Within PBEsol with a finer k-mesh on r²SCAN+rVV10 geometries, a RuAl(110)/FE-Hf0.5Zr0.5O2(001) (Pca2_1)/RuAl(110) junction at zero bias (short circuit) (8 cation planes thick, ordered alloy, CsCl-type RuAl strained to the film, abrupt single-domain model, polarization referenced to cubic fluorite, 1/2 H added per outermost cation at the top interface, P pointing away from the top interface) (remark: not checked against measurements; includes any change in the interface's reconstruction) is found to have a H incorporation energy at the interface vs. the stoichiometric interface and H2 at 0 K (uncorrected) of -0.71 eV per H added. cobalt monosilicide (CoSi) in P2_13 (B20 structure, uniaxial tension along [100]) was studied in r²SCAN, where its volume change at 15% tensile strain equals 7.8 %, its volume change at 17.5% tensile strain equals 9.2 %, its volume change at 20% tensile strain equals 10.6 %, its volume change at 22.5% tensile strain equals 12.0 %, its volume change at 25% tensile strain equals 13.3 % and its volume change at 27.5% tensile strain equals 14.6 %. a shorted thin-film capacitor of wurtzite-structured Al0.86B0.14N(0001) with N-terminated NbN(111) as top and bottom electrodes (8 cation monolayers, zigzag-chain minority-cation order, rs-NbN epitaxially strained to the film, single-domain state) was studied in PBEsol on r²SCAN+rVV10 geometries (remark: not checked against measurements; an electrode reconstructed; an interface reacted), where its normal component of the electric field within the film (negative if directed against the polarisation) equals -5.4 MV/cm. gaseous C5F10O (name: perfluoro(3-methyl-2-butanone)) was studied in binary-encounter-Bethe (BEB) theory on G0W0 levels//ωB97X-D3(BJ) (remark: not checked against measurements), where its electron ionization (EI) cross-section peak energy equals 118 eV. Within LAK on r²SCAN geometries, an O atom (bonded to 1 Ga and 2 Zn; to 1 Ga and 3 Zn without the defect; 3.55 Å from the defect) at interstitial H (charge -1; as a hydroxyl; nearest metals In at 2.3 Å, Ga at 2.5 Å, Ga at 2.6 Å, Ga at 2.7 Å and Zn at 3.0 Å) in amorphous In-Ga-Zn oxide (In:Ga:Zn = 2:3:1) (remark: such values missed their lab check; a learned potential made the glass; metals trap two of the electrons, and in HSE06 such forms are almost never as stable as charge +1; includes a lasting rearrangement of the glass) is found to have a ¹⁷O NMR quadrupolar coupling parameter C_Q of 4.13 MHz. An N atom (in C7H12HfNO; bonded to 2 C and Hf, and to La of the surface) of the adsorbed product of the step O-Hf(C5H5)(NMe2)2* + H2O → O-Hf(C5H5)(NMe2)(OH)* + HNMe2 (earlier: HfCp(NMe2)3 binds at O-H and loses NMe2 as HNMe2) on hydroxylated hexagonal La2O3(0001), with 10.0 OH per nm² (coverage 0.83 per nm²) was studied in r²SCAN on r²SCAN+rVV10 geometries (remark: one of several forms of this termination; the surface is metastable, as it has a lower form; the product may have lower forms), where its Bader atomic charge q(N) in the electronic ground state equals -1.27 e. Within transition-state theory on r²SCAN+rVV10, the etch step (*O)3SiF + FNO(g) → (*O)2SiF2 + *ONO (FNO breaking the Si-O back bond) on amorphous SiO2 with 4.1 F per nm² (at the Si that starts bonded to F at 1.56, O at 1.61, O at 1.62 and O at 1.64 Å, whose 1.64 Å bond breaks, 1.45 nm² cell) (remark: this method missed its lab check on barriers; a lower path may exist; one patch of a glass that a learned potential made; one site of one small amorphous model; the surface is metastable, as it has a lower form) is found to have a log10 of the reaction rate per free site in s⁻¹ from the gas phase at 1 Torr and 25 °C of -4.7, a log10 of the reaction rate per free site in s⁻¹ from the gas phase at 1 Torr and 250 °C of -2.2, a log10 of the reaction rate per free site in s⁻¹ from the gas phase at 1 Torr and 600 °C of -0.6, a log10 of the forward rate constant (s⁻¹) at 25 °C, starting from the adsorbed reactant of -0.2, a log10 of the forward rate constant (s⁻¹) at 250 °C, starting from the adsorbed reactant of 5.2 and a log10 of the forward rate constant (s⁻¹) at 600 °C, starting from the adsorbed reactant of 8.0. Within PBEsol on HSE06 geometries, the C_O-Sr_Hf complex in HZO (HfZrO4) in Pc (polar orthorhombic phase, Hf and Zr in alternate (001) planes, charge +1, spin 1/2, on the O site with 2 Hf and 2 Zr at a mean 2.19 Å, about C1 symmetry, nucleus: Hf with 6 O at 2.04 to 2.18 Å and 1 C at 2.36 Å, 2.36 Å from the atom with the most spin) (remark: this charge is never the stable one) is found to have a spin density integrated over the atom's Voronoi cell of 0.056 electrons.